## SnGeSe2 (Pmc2_1, no. 26)
the Wannier-Mott model (on r2SCAN's masses and permittivity) results
radius of the exciton by the Wannier-Mott model: 39.1 Å
binding energy of the exciton by the Wannier-Mott model: 0.013 eV

## cuprite-type silver oxide
the Wannier-Mott model (on r2SCAN's masses and permittivity) results
radius of the exciton by the Wannier-Mott model: 12.4 Å
binding energy of the exciton by the Wannier-Mott model: 0.093 eV

## CdIn2S4 (Fd-3m)
the Wannier-Mott model (on r2SCAN's masses and permittivity) results
radius of the exciton by the Wannier-Mott model: 27.3 Å
binding energy of the exciton by the Wannier-Mott model: 0.041 eV

## Na2ZnGeO4 (Pc, no. 7)
the Wannier-Mott model (on r2SCAN's masses and permittivity) results
radius of the exciton by the Wannier-Mott model: 4.6 Å
binding energy of the exciton by the Wannier-Mott model: 0.540 eV

## γ′-gallium selenide
the Wannier-Mott model (on r2SCAN's masses and permittivity) results
radius of the exciton by the Wannier-Mott model: 38.3 Å
binding energy of the exciton by the Wannier-Mott model: 0.028 eV

## KGe2H (P6_3mc, no. 186)
the Wannier-Mott model (on r2SCAN's masses and permittivity) results
radius of the exciton by the Wannier-Mott model: 81.0 Å
binding energy of the exciton by the Wannier-Mott model: 0.010 eV

## Zn4P5I (I-4)
the Wannier-Mott model (on r2SCAN's masses and permittivity) results
radius of the exciton by the Wannier-Mott model: 14.8 Å
binding energy of the exciton by the Wannier-Mott model: 0.054 eV

## I-Cu2WS4 (I-42m)
the Wannier-Mott model (on r2SCAN's masses and permittivity) results
radius of the exciton by the Wannier-Mott model: 4.2 Å
binding energy of the exciton by the Wannier-Mott model: 0.306 eV

## hexagonal HgO (P3121)
the Wannier-Mott model (on r2SCAN's masses and permittivity) results
radius of the exciton by the Wannier-Mott model: 3.2 Å
binding energy of the exciton by the Wannier-Mott model: 0.396 eV

## Li2CdSnTe4 (I-42m, no. 121)
the Wannier-Mott model (on r2SCAN's masses and permittivity) results
radius of the exciton by the Wannier-Mott model: 29.9 Å
binding energy of the exciton by the Wannier-Mott model: 0.036 eV

## GaAlSeS2 (Imm2, no. 44)
the Wannier-Mott model (on r2SCAN's masses and permittivity) results
radius of the exciton by the Wannier-Mott model: 10.4 Å
binding energy of the exciton by the Wannier-Mott model: 0.142 eV

## BeGa4As4Te (R3m, no. 160)
the Wannier-Mott model (on r2SCAN's masses and permittivity) results
radius of the exciton by the Wannier-Mott model: 106.3 Å
binding energy of the exciton by the Wannier-Mott model: 0.006 eV

## Zn2NF (I-42d)
the Wannier-Mott model (on r2SCAN's masses and permittivity) results
radius of the exciton by the Wannier-Mott model: 15.6 Å
binding energy of the exciton by the Wannier-Mott model: 0.100 eV

## Cu2GaTe2I (I-4m2, no. 119)
the Wannier-Mott model (on r2SCAN's masses and permittivity) results
radius of the exciton by the Wannier-Mott model: 68.3 Å
binding energy of the exciton by the Wannier-Mott model: 0.011 eV

## NaSnAs (P6_3mc, no. 186)
the Wannier-Mott model (on r2SCAN's masses and permittivity) results
radius of the exciton by the Wannier-Mott model: 78.0 Å
binding energy of the exciton by the Wannier-Mott model: 0.009 eV

## BaIn2Te4 (I422)
the Wannier-Mott model (on r2SCAN's masses and permittivity) results
radius of the exciton by the Wannier-Mott model: 17.0 Å
binding energy of the exciton by the Wannier-Mott model: 0.058 eV

## InPS4 (I-4, no. 82)
the Wannier-Mott model (on r2SCAN's masses and permittivity) results
radius of the exciton by the Wannier-Mott model: 8.5 Å
binding energy of the exciton by the Wannier-Mott model: 0.156 eV

## K2MgSnSe4 (I-42m, no. 121)
the Wannier-Mott model (on r2SCAN's masses and permittivity) results
radius of the exciton by the Wannier-Mott model: 10.3 Å
binding energy of the exciton by the Wannier-Mott model: 0.142 eV

## NaLi2Cu3Te3 (Imm2, no. 44)
the Wannier-Mott model (on r2SCAN's masses and permittivity) results
radius of the exciton by the Wannier-Mott model: 62.8 Å
binding energy of the exciton by the Wannier-Mott model: 0.012 eV

## BiBr3 (bismuth bromide) (P2_1/c, no. 14)
the Wannier-Mott model (on r2SCAN's masses and permittivity) results
radius of the exciton by the Wannier-Mott model: 6.0 Å
binding energy of the exciton by the Wannier-Mott model: 0.219 eV

## Cu2GeS3 (copper germanium sulfide) (Cmc2_1, no. 36)
the Wannier-Mott model (on r2SCAN's masses and permittivity) results
radius of the exciton by the Wannier-Mott model: 42.4 Å
binding energy of the exciton by the Wannier-Mott model: 0.018 eV

## defect chalcopyrite cadmium indium telluride
the Wannier-Mott model (on r2SCAN's masses and permittivity) results
radius of the exciton by the Wannier-Mott model: 48.7 Å
binding energy of the exciton by the Wannier-Mott model: 0.018 eV

## stannite Cu2ZnSiTe4
the Wannier-Mott model (on r2SCAN's masses and permittivity) results
radius of the exciton by the Wannier-Mott model: 85.8 Å
binding energy of the exciton by the Wannier-Mott model: 0.008 eV

## CaCd3O4 (Pm-3m, no. 221)
the Wannier-Mott model (on r2SCAN's masses and permittivity) results
radius of the exciton by the Wannier-Mott model: 19.3 Å
binding energy of the exciton by the Wannier-Mott model: 0.072 eV

## monoclinic sodium antimony disulfide
the Wannier-Mott model (on r2SCAN's masses and permittivity) results
radius of the exciton by the Wannier-Mott model: 16.4 Å
binding energy of the exciton by the Wannier-Mott model: 0.069 eV

## Cu2InAlTe4 (I-4, no. 82)
the Wannier-Mott model (on r2SCAN's masses and permittivity) results
radius of the exciton by the Wannier-Mott model: 68.5 Å
binding energy of the exciton by the Wannier-Mott model: 0.011 eV

## MoPTe (P6_3/mmc, no. 194)
the Wannier-Mott model (on r2SCAN's masses and permittivity) results
radius of the exciton by the Wannier-Mott model: 16.9 Å
binding energy of the exciton by the Wannier-Mott model: 0.027 eV

## alpha-SnSe (Pnma)
the Wannier-Mott model (on r2SCAN's masses and permittivity) results
radius of the exciton by the Wannier-Mott model: 71.9 Å
binding energy of the exciton by the Wannier-Mott model: 0.007 eV

## Li2MgSnSe4 (I-42m, no. 121)
the Wannier-Mott model (on r2SCAN's masses and permittivity) results
radius of the exciton by the Wannier-Mott model: 14.0 Å
binding energy of the exciton by the Wannier-Mott model: 0.104 eV

## rock salt barium sulfide (Fm-3m, no. 225)
the Wannier-Mott model (on r2SCAN's masses and permittivity) results
radius of the exciton by the Wannier-Mott model: 8.3 Å
binding energy of the exciton by the Wannier-Mott model: 0.196 eV

## K2NaBN2 (C2/m)
the Wannier-Mott model (on r2SCAN's masses and permittivity) results
radius of the exciton by the Wannier-Mott model: 3.2 Å
binding energy of the exciton by the Wannier-Mott model: 0.721 eV

## LiAg3O2 (Ibam, no. 72)
the Wannier-Mott model (on r2SCAN's masses and permittivity) results
radius of the exciton by the Wannier-Mott model: 9.1 Å
binding energy of the exciton by the Wannier-Mott model: 0.118 eV